Computed values

crystal; space group; system; theory; remark; result
alpha-alumina; -; vacancy–Y defect pair (V_O–Y_Al), charge -1, spin 1/2, about C1 symmetry, nucleus: O with 4 Al at 1.84 to 2.07 Å, 3.19 Å from the atom with the most spin; r2SCAN on HSE06 geometries; in a test radical the isotropic part was over 25% off the all-electron value; "isotropic ¹⁷O hyperfine coupling a -54.2 MHz; axial ¹⁷O hyperfine coupling b (A∥ = a + 2b) -6.27 MHz"
monoclinic HfO2; P21/c; Ba on Hf's site next to S on O's site, charge +1, spin 1/2, on the O site with 3 Hf at a mean 2.08 Å, about C1 symmetry, nucleus: O with 4 Hf at 2.12 to 2.29 Å and 1 O at 2.44 Å, 2.78 Å from the atom with the most spin; DD-PBE0 on HSE06 geometries; this charge is never the stable one; "isotropic ¹⁷O hyperfine coupling a -3.94 MHz; axial ¹⁷O hyperfine coupling b (A∥ = a + 2b) -2.20 MHz; quadrupole coupling eQVzz/h of ¹⁷O -1.23 MHz; net spin on the atom (in its Voronoi cell) 0.013 electrons"
monoclinic zirconia; P21/c; N–Cl defect pair (N_O–Cl_O), charge +3, spin 1/2, on the O site with 3 Zr at a mean 2.09 Å and the O site with 3 Zr at a mean 2.09 Å, about C1 symmetry, nucleus: O with 1 N at 1.37 Å and 3 Zr at 2.26 to 2.29 Å, 1.37 Å from the atom with the most spin; HSE06; -; "isotropic ¹⁷O hyperfine coupling a -13.7 MHz; axial ¹⁷O hyperfine coupling b (A∥ = a + 2b) -24.1 MHz; quadrupole coupling eQVzz/h of ¹⁷O -11.1 MHz; field-gradient asymmetry η 0.51; net spin on the atom (in its Voronoi cell) 0.132 electrons; net s spin on the atom (in its PAW sphere) 0.002 electrons"
HZO; Pc; Y–La defect pair (Y_Hf–La_Hf), polar orthorhombic phase, Hf and Zr in alternate (001) planes, charge -1, spin 1/2, about C1 symmetry, nucleus: O with 2 Hf at 2.05 to 2.14 Å and 1 Zr at 2.16 Å, 4.58 Å from the atom with the most spin; DD-PBE0 on HSE06 geometries; this charge is never the stable one; "isotropic ¹⁷O hyperfine coupling a -3.70 MHz; axial ¹⁷O hyperfine coupling b (A∥ = a + 2b) -4.35 MHz; quadrupole coupling eQVzz/h of ¹⁷O 1.53 MHz; net spin on the atom (in its Voronoi cell) 0.025 electrons"
rutile TiO2; P42/mnm; Ru on Ti's site, charge -1, spin 1/2, about D2h symmetry, nucleus: O with 2 Ti at 1.86 to 1.94 Å and 1 Ru at 2.05 Å, 2.05 Å from the atom with the most spin, mean of 4 alike; r2SCAN on HSE06 geometries; in a test radical the isotropic part was over 25% off the all-electron value; "isotropic ¹⁷O hyperfine coupling a -2.80 MHz; axial ¹⁷O hyperfine coupling b (A∥ = a + 2b) -3.04 MHz"
bixbyite indium oxide; -; Rh incorporated on the In sublattice (Rh_In), charge +1, spin 1/2, on the In site with 6 O at a mean 2.18 Å, about Ci symmetry, nucleus: O with 1 Rh at 2.00 Å and 3 In at 2.21 to 2.28 Å, 2.0 Å from the atom with the most spin, mean of 2 alike; r2SCAN on HSE06 geometries; in a test radical the isotropic part was over 25% off the all-electron value; "isotropic ¹⁷O hyperfine coupling a -5.54 MHz; axial ¹⁷O hyperfine coupling b (A∥ = a + 2b) -7.22 MHz"
β-gallium oxide; -; Be incorporated on the Ga sublattice (Be_Ga), charge 0, spin 1/2, on the Ga site with 4 O at a mean 1.84 Å, about Cs symmetry, nucleus: O with 1 Be at 1.98 Å and 2 Ga at 2.09 Å, with the most spin; HSE06; -; "isotropic ¹⁷O hyperfine coupling a -51.6 MHz; axial ¹⁷O hyperfine coupling b (A∥ = a + 2b) -134 MHz; quadrupole coupling eQVzz/h of ¹⁷O -14.2 MHz; field-gradient asymmetry η 0.03; net spin on the atom (in its Voronoi cell) 0.919 electrons; net s spin on the atom (in its PAW sphere) 0.013 electrons"
magnesium oxide; -; Ti–F defect pair (Ti_Mg–F_O), charge 0, spin 3/2, about Cs symmetry, nucleus: O with 5 Mg at 2.05 to 2.11 Å and 1 Ti at 2.23 Å, 2.23 Å from the atom with the most spin; HSE06; -; "isotropic ¹⁷O hyperfine coupling a -2.12 MHz; axial ¹⁷O hyperfine coupling b (A∥ = a + 2b) 0.68 MHz; quadrupole coupling eQVzz/h of ¹⁷O -0.27 MHz; field-gradient asymmetry η 0.41; net spin on the atom (in its Voronoi cell) 0.043 electrons; net s spin on the atom (in its PAW sphere) 0.001 electrons"